DFT results

With HSE06 on r2SCAN+rVV10 geometries, we obtain for polar orthorhombic (Pca21) Hf0.25Zr0.75O2 with Ti on 6.25% of the cation sites (stress-free, one quasi-random Zr23Hf7Ti2O64 cell, lowest unconstrained path found for polarization reversal in 32 formula units) (remark: not checked against measurements; may be too low; the saddle is unconfirmed) a barrier height for polarization switching of 31.3 meV per formula unit.
Calculations on polar orthorhombic (Pca21) ZrO2 with N on 3.12% of the anion sites and Cl on 3.12% of the anion sites (stress-free, Zr32O60N2Cl2 cell, uniform polarization reversal through the tetragonal structure) with r2SCAN (remark: not checked against measurements) yield a barrier height for polarization switching of 73.5 meV per formula unit, an E_reversed − E_initial (dopants fixed in place) of 7.4 meV per formula unit and a half the switched polarization along c of 49.4 μC cm⁻².
Calculations on polar orthorhombic (Pca21) ZrO2 with Ce on 12.5% of the cation sites ((001) film at +2% biaxial strain, one quasi-random Zr28Ce4O64 cell, uniform polarization reversal with the polar and spacer layers swapping roles) with HSE06 on r2SCAN+rVV10 geometries (remark: not checked against measurements; the path passes a structure below both polar states; may be too low, as this method's own top may lie elsewhere) yield a barrier height for polarization switching of 4.3 meV per formula unit.
With HSE06 on r2SCAN+rVV10 geometries, we obtain for ZnO (wurtzite), Na content 4.17% and Al content 4.17% of cation sites (zero external stress, single Zn44Na2Al2O48 SQS cell, lowest-lying free (unconstrained) switching path found, 48-f.u. cell) (remark: not checked against measurements) a barrier height for polarization switching of 47.5 meV per formula unit.
Calculations on ZrO2 (Pca2₁) doped with Ce at 6.25% of the cation sublattice (ε = +1% (biaxial), (111) film, Zr30Ce2O64 SQS supercell, uniform P reversal, spacer and polar layers trading places) with HSE06 on r2SCAN+rVV10 geometries (remark: not checked against measurements) yield a barrier height for polarization switching of 28.0 meV per formula unit.
With HSE06 on r2SCAN+rVV10 geometries, we obtain for wurtzite Zn0.67Mg0.33O with Si on 4.17% of the cation sites and compensating vacancies on 4.17% of the cation sites (stress-free, one quasi-random Zn28Mg16Si2O48 cell, uniform polarization reversal through the layered hexagonal structure) (remark: not checked against measurements) a barrier height for polarization switching of 55.1 meV per formula unit.
With r2SCAN+rVV10, we obtain for polar orthorhombic (Pca21) HfO2 with Y on 6.25% of the cation sites and Nb on 6.25% of the cation sites ((001) film at -2% biaxial strain, one quasi-random Hf28Y2Nb2O64 cell, uniform polarization reversal through the tetragonal structure) (remark: not checked against measurements) a barrier height for polarization switching of 69.5 meV per formula unit, an E_reversed − E_initial (dopants fixed in place) of -3.7 meV per formula unit and a half the switched polarization along c of 60.1 μC cm⁻².
With r2SCAN+rVV10, we obtain for Al0.67Sc0.33N (wurtzite), Zn content 2.08% and Si content 2.08% of cation sites (fully relaxed, one Al30Sc16SiZnN48 SQS, uniform switching through the layered hexagonal (P6_3/mmc) structure) (remark: not checked against measurements) a barrier height for polarization switching of 87.0 meV per formula unit, an E_reversed − E_initial (dopants fixed in place) of 7.7 meV per formula unit and a half the switched polarization along c of 111.4 μC cm⁻².